{"compound": "L11 CoPt", "system": "(11-20) surface, 5.3 Å film", "method": "DFT (LDA)", "total magnetic moment per atom [μB per atom]": 1.1}
{"compound": "orthorhombic chromium tantalum oxide CrTaO4", "space_group": "Pmn2_1", "method": "hybrid DFT (HSE06)", "total magnetic moment per atom [μB per atom]": 0.5}
{"compound": "hexagonal CoAg intermetallic", "space_group": "P-6m2", "system": "(11-20) surface, 6.8 Å film", "method": "DFT-PBE", "total magnetic moment per atom [μB per atom]": 0.8}
{"compound": "CuAl2O4 spinel", "method": "optB86b-vdW", "total magnetic moment per atom [μB per atom]": 0.1}
{"compound": "rhombohedral manganese titanium iodide MnTiI6", "space_group": "R3", "system": "atomically thin sheet, 2 layers", "method": "rev-vdW-DF2", "total magnetic moment per atom [μB per atom]": 0.6}
{"compound": "W2Co3Ir", "space_group": "R-3m", "method": "DFT-PBEsol", "total magnetic moment per atom [μB per atom]": 0.4}
{"compound": "FeRh", "system": "(110) film, about 10 Å thick, with In for the outermost Fe", "method": "DFT (LDA)", "total magnetic moment per atom [μB per atom]": 1.3}
{"compound": "L10 NiFe", "space_group": "P4/mmm", "system": "(101) surface, 6.2 Å film", "method": "DFT (LDA)", "total magnetic moment per atom [μB per atom]": 1.7}
{"compound": "tetragonal FeCoNi intermetallic", "space_group": "I4mm", "system": "(110) surface, 6.9 Å film", "method": "DFT-PBEsol", "total magnetic moment per atom [μB per atom]": 1.7}
{"compound": "tetragonal RhCo2NiAl4 intermetallic", "space_group": "P4/mmm", "method": "LDA (VWN)", "total magnetic moment per atom [μB per atom]": 0.1}
{"compound": "HfCo intermetallic", "system": "slab cut parallel to the (110) plane, about 9 Å thick, with Ga for the outermost Hf", "method": "DFT-PBE", "total magnetic moment per atom [μB per atom]": 0.3}
{"compound": "monoclinic molybdenum tin sulfide MoSn2S6", "space_group": "C2/m", "method": "HSE03", "total magnetic moment per atom [μB per atom]": 0.2}